tetragonal YHfCo2 in No. 123
functional: r2SCAN+SOC
orbital moments (spins along c, Hf): -0.028 μB
orbital moments (spins along a, Y): -0.013 μB
orbital moments (spins along a, Hf): -0.022 μB

trigonal ordered MgTe0.8Se0.2 in No. 156, electrons as charge carriers
functional: HSE06+SOC
highest power factor over relaxation time (300 K): 1.6 ×10¹⁰ W/(m K² s)
highest power factor over relaxation time (600 K): 3.0 ×10¹⁰ W/(m K² s)
highest power factor over relaxation time (900 K): 4.4 ×10¹⁰ W/(m K² s)

monoclinic SrAuIn2 in No. 11
functional: r2SCAN meta-GGA
field gradient Vzz (Au): 13.5 ×10²¹ V/m²
field gradient's asymmetry (Au): 0.50

hexagonal Ba3Sr2Sb3 in No. 193
functional: r2SCAN+rVV10
electron mass (in the ab plane): 0.41 m_e
electron mass (along c): 0.28 m_e